HSE06 on r²SCAN geometries gives a single interstitial Ru atom in a-La2O3 (q = +2 e, averaged over the simulation cells) (remark: not checked against measurements; a learned potential made the glass; a lower path may be missing; may be too low, as a lower state was found; a saddle is unconfirmed; the glass settles at the lowest site, which raises the barrier) a barrier to migrate 10 Å from its lowest site of 4.31 eV. DD-PBE0 on r²SCAN geometries gives a single interstitial Au atom in a-La2O3 (q = +1 e, averaged over the simulation cells) (remark: not checked against measurements; a learned potential made the glass) a barrier to migrate 10 Å from its lowest site of 2.85 eV. PBEsol on r²SCAN geometries predicts that a single interstitial Co atom in a-AlN (q = 0 e, averaged over the simulation cells) (remark: not checked against measurements; a learned potential made the glass; a lower path may be missing) has a barrier to migrate 10 Å from its lowest site of 2.61 eV. r2SCAN predicts that an interstitial Al atom in hydrogenated amorphous silicon containing 10 at.% hydrogen (q = +1 e, averaged over the simulation cells) (remark: not checked against measurements; a learned potential made the glass; a saddle is unconfirmed; may be too low, as a lower state was found; a lower path may be missing) has a barrier to migrate 10 Å from its lowest site of 1.82 eV. HSE06 on r²SCAN geometries gives a single Ag impurity in hydrogenated a-SiC with 42% H (q = 0 e, averaged over the simulation cells) (remark: not checked against measurements; the glass is a bond-switching model; charge or spin leaves the guest in some cells) a barrier to migrate 10 Å from its lowest site of 1.21 eV. r2SCAN predicts that amorphous SiBCN with 8% H and one added Ga atom (q = +1 e, averaged over the simulation cells) (remark: not checked against measurements; the glass is a bond-switching model; the guest binds to a flaw of the glass in some cells) has a barrier to migrate 10 Å from its lowest site of 1.85 eV. HSE06 on r²SCAN geometries predicts that an extra Ni atom in amorphous Al3O3N (charge 0, mean over cells) (remark: not checked against measurements; a learned potential made the glass; a lower path may be missing) has a barrier to migrate 10 Å from its lowest site of 2.22 eV. r²SCAN+rVV10 on r²SCAN geometries gives an extra Ni atom in fluorosilicate glass (SiOF) with 7% F (q = 0 e, averaged over the simulation cells) (remark: not checked against measurements; the glass is a bond-switching model) a barrier to migrate 10 Å from its lowest site of 1.16 eV. DD-PBE0 on r²SCAN geometries predicts that an extra Mo atom in amorphous TiO2 (charge +6, mean over cells) (remark: not checked against measurements; a learned potential made the glass; a saddle is unconfirmed; a lower path may be missing) has a barrier to migrate 10 Å from its lowest site of 4.25 eV. r2SCAN predicts that an interstitial Nb impurity in hydrogenated silicon carbonitride dielectric (amorphous SiCN:H, [H] = 39 at.%) (q = 0 e, averaged over the simulation cells) (remark: not checked against measurements; the glass is a bond-switching model; a saddle is unconfirmed; a lower path may be missing; charge or spin leaves the guest in some cells) has a barrier to migrate 10 Å from its lowest site of 4.13 eV. r2SCAN gives an extra Rh atom in amorphous SiBCN with 8% H (charge +1, mean over cells) (remark: not checked against measurements; the glass is a bond-switching model; the guest binds to a flaw of the glass in some cells; charge or spin leaves the guest in some cells; an electronic state is unsure; a saddle is unconfirmed) a barrier to migrate 10 Å from its lowest site of 3.26 eV. HSE06 on r²SCAN geometries gives an extra Co atom in organosilicate glass (SiCOH) with one methyl group to three Si (q = 0 e, averaged over the simulation cells) (remark: not checked against measurements; the glass is a bond-switching model; an electronic state is unsure) a barrier to migrate 10 Å from its lowest site of 1.56 eV.